{"formula": "tetragonal TiVW2", "sg": "P4/mmm, tetragonal", "xc": "DFT-PBEsol", "lowest zone-center optical phonon frequency (negative if imaginary) [cm-1]": 100.3, "ρab (phonon-limited, 300 K) [uOhm cm]": 14.24, "c-axis electron-phonon resistivity at room temperature [uOhm cm]": 16.35, "electron-phonon mass enhancement parameter λ": 0.813, "electronic mean free path at room temperature [nm]": 3.825}
{"formula": "tetragonal LaCu2GeSi", "sg": "I4mm, tetragonal", "xc": "HISS", "lowest zone-center optical phonon frequency (negative if imaginary) [cm-1]": 87.29}
{"formula": "MnAl", "sg": "Pm-3m", "case": "-0.8% biaxial strain in the (110) plane", "xc": "DFT-r2SCAN", "lowest zone-center optical phonon frequency (negative if imaginary) [cm-1]": 307.4}
{"formula": "orthorhombic Ti2Cr", "sg": "Cmcm, orthorhombic", "case": "+2.4% uniaxial strain along [010]", "xc": "DFT-r2SCAN", "lowest zone-center optical phonon frequency (negative if imaginary) [cm-1]": 113.8}